Computed values

According to BEEF-vdW, CrPd4Au4 (space group I4/mmm) (remark: not the ground state) has a DOS near E_F (about ±0.2 eV) of 0.636 states/eV per atom, a near-E_F spin polarization of 44.34 % and a maximum atom-resolved spin moment of 3.423 μB.
According to DFT-PBEsol, V₅Se₄ (space group I4/m, No. 87) has a mean atomic volume of 15.3 Å³ per atom.
At the optB88-vdW level, Cd substituting for Ga in LaYPd5Ga2 (space group P4/mmm) (1 in 8) shows a DOS near E_F (about ±0.4 eV) of 0.520 states/eV per atom.
According to DFT-r2SCAN, Te_Mg in MgO₂ (space group Pa-3, No. 205) (substituted fraction x = 1/16) has an a-axis length of 4.890 Å, an average bond length at the dopant site (6 nearest neighbors) of 2.165 Å and a ΔV_atom/V_atom of 3.479 %.
At the DFT (LDA) level, neutral V_Se (next to 1 Mn and 2 Sn) in a sheet of SnMnSe₄ (simulation box of 36 atoms) shows a DOS near E_F (about ±0.4 eV) of 0.333 states/eV per atom, a near-E_F spin polarization of -31.61 % and a maximum atom-resolved spin moment of 2.837 μB.
According to WC, W₂InCuO₈ (space group P2, No. 3) has a calculated largest gap near E_F of 0.765 eV and a calculated energy separation between the highest filled and lowest empty states of 0.765 eV.
At the optB86b-vdW+SOC level, Al₂CeGe₂ (space group P-3m1, No. 164) shows a calculated energy gap of 0.00 eV.
At the DFT-HSE06 level, Sb_Sn in SnSc₂Mg (space group P4/mmm, No. 123) (substituted fraction x = 1/8) shows a DOS near E_F (about ±0.4 eV) of 0.746 states/eV per atom.